Calculated properties

When the (11-22) surface of SrLaNi8B2 (P6/mmm) (no spin) is calculated with LDA, the WF is 3.85 eV.